DFT results

r2SCAN meta-GGA gives monoclinic InOF [No. 14] a mean distance from In to its 7 nearest neighbours of 2.225 Å.